Calculated properties

Fe2CoNi in Pmma; MS2; density of states within about 0.4 eV of the Fermi level: 0.793 states/eV per atom; spin polarisation near the Fermi level: -47.68 %; largest spin moment on one atom: 2.719 μB
indium(I) chloride(100) surface in Cmcm, 8.6 Å thick; r²SCAN; ionization potential: 5.30 eV
pyrite-type platinum diphosphide(001) surface in Pa-3, 5.7 Å thick; PBEsol; surface energy: 1.43 J/m2
InGaS2 in R3m, sheet, 1 layer; revPBE+D3(BJ); electron effective mass: 0.23 m_e
orthorhombic TiNiSi in Pnma, (100) surface, 6.1 Å film; PBEsol; work function: 4.66 eV
PtPdGe2(010) surface in P21/m, 3.6 Å thick; LDA; density of states within about 0.2 eV of the Fermi level: 0.391 states/eV per atom
PtSe2, neutral Pt-on-Se antisite in a sheet, 36-atom cell, Se-rich; PET-OMAD-S (machine-learned potential); formation energy: 3.53 eV
rock-salt niobium carbide in Fm-3m, neutral niobium vacancy (VNb), 32-atom host supercell, Nb-rich regime; r²SCAN; formation energy: 4.72 eV
tantalum nitride(11-20) surface in P-6m2, 4.4 Å thick; PBE; calculated band gap: 0.00 eV [experiment: bulk TaN (ε, hexagonal B35): band gap = 0 eV (a metal, no gap)]
InGa5Te6 in Cm, 2D sheet, 1L; PBEsol+D3(BJ); ionization potential: 5.03 eV
W3Ge2Si4 in C2/m; r²SCAN; calculated band gap: 0.00 eV
SnGe4SeTe4(11-20) surface in R3m, 6.3 Å thick; PBEsol; electron affinity: 4.36 eV
Hf2CN in P-1, titanium replacing hafnium (TiHf) (next to 2 C and 4 N), 1 out of 16; r²SCAN; substitution energy: 0.39 eV
KNaPbPN in Pmm2; PET-MAD-S 1.6 (machine-learned potential); energy of mixing from KNaPbN2 and KNaPbP2 in the P-4m2 structure: 48.02 meV/atom
ZrTiSeS5 in Pm, sheet, 2 layers; r²SCAN (remark: doubtful); electron affinity: 5.52 eV
Ni2CuZn3 in P4/mmm, (110) surface, 7.6 Å film; PW91 (remark: doubtful: it includes the strain energy of another functional's geometry); surface energy: 1.38 J/m2